DFT results

compound & case & functional & remark & result \\
\hline
reaction Rh(cod)(Cp)* → Rh(cyclo[CH2CH2CHCHCH2CHCHCH])(Cp)* + H* on Rh(111) precovered with 5.1 H per nm² & 1.57 nm² cell, cod: 1,5-cyclooctadiene & rev-vdW-DF2 & this method missed its lab check on clean surfaces' barriers & activation barrier from the adsorbed reactant 0.81 eV; energy of the transition state less that on the clean surface, both relative to the gas 0.05 eV \\
CH₃OH* → CH₃O* + H* on EtCp-precovered Ru(0001) (1.9 EtCp/nm²) & surface cell area 1.59 nm² & r2SCAN+rVV10//rev-vdW-DF2 & the same calculation in rev-vdW-DF2 missed its lab check on clean surfaces' barriers & activation barrier from the adsorbed reactant 0.55 eV; reverse activation barrier from the separately adsorbed products 1.43 eV \\
surface reaction SiF₂_ads → SiF_ads + F_ads on single-crystal Mo(110) & - & RPBE//rev-vdW-DF2 & - & activation barrier from the adsorbed reactant 0.30 eV; energy of the transition state relative to the gas-phase reactant -1.62 eV \\
scission of surface-bound CHNH into surface-bound CH and NH on Ir(111) & - & RPBE//rev-vdW-DF2 & - & activation barrier from the adsorbed reactant 1.49 eV \\